According to r2SCAN, Li1 O6 Os1 Sm2(001) surface (P21/c, no. 14) (top layer half a layer of Sm2O2, then 2 O, LiOs, 2 O, Sm2O2 and 2 O) (remark: 4f levels left out) has a tensile surface stress averaged over directions of 0.8 N/m. At the r2SCAN level, Ge2 Ni1(100) surface (Cmce, no. 64) (top layer half a layer of Ge, then Ni) shows a tensile surface stress averaged over directions of 2.4 N/m. According to r2SCAN+rVV10, P1 S4 Tl3(010) surface (Pnma, no. 62) (top layer Tl, then S) has a tensile surface stress averaged over directions of 0.2 N/m. At the r2SCAN level, Rh1 Si1 Zr1(001) surface (Pnma, no. 62) (top layer Rh, then Si) shows a tensile surface stress averaged over directions of 1.8 N/m.